Computed values

Formula	Symmetry	Method	Energy of formation [eV per atom]
PbBiO2I	Cmcm	optB86b-vdW	-1.2
ordered Sr$_2$Hg$_{0.5}$Cd$_{0.5}$Sn	#166	r2SCAN meta-GGA	-0.7
Y$_6$C$_2$I$_7$	#12	r²SCAN+rVV10	-1.3
Ba$_2$SnTe$_3$	#31	r²SCAN+rVV10	-1.5